Simulation summary

With r²SCAN, we obtain for Cu_Ni substitutional defect at the coincidence-site interface of NiAl(110) and cubic (3C) SiC(111) with Si termination (substituting at the most open Ni lattice site, areal density one solute per 1.16 nm², 10:14 cell matching, rotation angle 10.9°, SiC in-plane strains of 1.4% and -0.6%) (remark: not checked against measurements; an idealized interface, with no sites tried inside the SiC) a segregation energy relative to a substitutional site in bulk NiAl (negative = favorable segregation) of -0.23 eV.
Calculations on NiAl (CsCl prototype), Σ5 (210)[001] symmetric tilt GB, Ru on Al site (replacing Al at the most compressed boundary site, coverage of one solute atom per 0.73 nm²) with r²SCAN (remark: not checked against measurements) yield a segregation energy relative to a substitutional site in bulk NiAl (negative = favorable segregation) of -0.08 eV.